When a neutral Cd antisite on the Mg site (Cd_Mg) in MgCdZn₂Se₄ (P3m1) (cell size N_atoms = 32) is calculated with DD-r2SCANH, the calculated width of the largest electronic gap close to E_F is 2.568 eV and the calculated ε(lowest unoccupied) − ε(highest occupied) is 2.568 eV.